First-principles data

Cs₃RbPd₂H₄ (space group Amm2, no. 38) by HSE06 → average nearest-neighbor distance around Rb (CN = 5) 3.172 Å